Computed values

compound  case  functional  remark  result
dimer opening by HF₂⁻ in water at the Si-Si bond of SiH-Si (silicon cluster model: Si9 cage from Si(100), H-terminated)  1 M etchant, 3 more waters treated explicitly, associative channel  ωB97M-V/SMD//B3LYP-D4  this method missed its lab check; no saddle was found, so a constrained structure stands in for it  electronic energy of transition state 2, where the silicon–silicon bond breaks, relative to infinitely separated reactants 19.5 kJ/mol
water-induced Si–Si bond scission in the SiH₂F-SiH₃ cluster model of silicon in aqueous solution  extra explicit H2O: 3, medium: pure water, mechanism: associative  ωB97M-V/SMD//B3LYP-D4  this method missed its lab check; the vibrations don't confirm a saddle  electronic energy of transition state 2, where the silicon–silicon bond breaks, relative to infinitely separated reactants 53.8 kJ/mol
aqueous oxidation of the Si-H bond of Si(NH2)3-H (a cluster model of hydrogen-rich nitride or polysilazane) by HO2⁻  3 additional explicit water molecules, 1 M etchant, stepwise oxidation  ωB97M-V/SMD//B3LYP-D4  this method missed its lab check; probably too high, as this functional overestimates saddles with a long O-O bond  electronic energy of the second transition state relative to the separated reactants (H-O forms, Si-H breaks, O-O breaks and H transfer) 4.8 kJ/mol
the aqueous cleavage of the Si-O bond of SiF3-OB(OH)2 (a cluster model of borosilicate glass) by HF with H3O⁺  3 further explicit waters, etchant at 1 mol/L, its parts already together, associative path  ωB97M-V/SMD//B3LYP-D4  this method missed its lab check; a structure keeps a stray imaginary mode  electronic energy of the second transition state relative to the separated reactants (Si-O forms and H transfer) -37.3 kJ/mol
the aqueous oxidation of the Ge-H bond of Ge(OH)3-H by HO2⁻  3 further explicit waters, etchant at 1 mol/L, multistep oxidation  ωB97M-V/SMD//B3LYP-D4  this method missed its lab check; probably too high, as this functional overestimates saddles with a long O-O bond  electronic energy of the second transition state relative to the separated reactants (H-O forms, Ge-H breaks and O-O breaks) 33.5 kJ/mol
Ge(SiH₃)F₂-H + H₂O₂ reaction (aqueous Ge-H oxidation, cluster model of SiGe)  3 additional explicit water molecules, 1 M etchant, stepwise oxidation  ωB97M-V/SMD//B3LYP-D4  this method missed its lab check; probably too high, as this functional overestimates saddles with a long O-O bond  electronic energy of the second transition state relative to the separated reactants (H-O forms, Ge-H breaks and O-O breaks) 77.9 kJ/mol
the aqueous oxidation of the Ge-H bond of GeH(GeH3)F-H (a cluster model of germanium) by peracetic acid  3 further explicit waters, etchant at 1 mol/L, multistep oxidation  ωB97M-V/SMD//B3LYP-D4  this method missed its lab check; probably too high, as this functional overestimates saddles with a long O-O bond  electronic energy of the second transition state relative to the separated reactants (Ge-O forms, H-O forms, Ge-H breaks and O-O breaks) 84.7 kJ/mol
breaking of the Si-Ge bond in a cluster model of SiGe, SiH₃-GeH₃, on reaction with OH⁻ in the aqueous phase  1 M etchant, 3 more waters treated explicitly, associative channel  ωB97M-V/SMD//B3LYP-D4  this method missed its lab check; no saddle was found, so a constrained structure stands in for it  TS2 electronic energy (Si-Ge bond breaks, vs. free reactants) -32.8 kJ/mol